Calculated properties

r2SCAN+rVV10 predicts that NH$_{2}$ adsorbate on β-phase Si$_{3}$N$_{4}$(0001) with 6.0 Cl and 6.0 NH per nm² (coverage 0.67 per nm², intact) (remark: at best metastable, as a reacted form is lower in r2SCAN+rVV10) has a nearest nonbonded approach of adsorbate N to surface Cl of 2.78 Å and a largest N-H bond length change upon adsorption of 0.000 Å.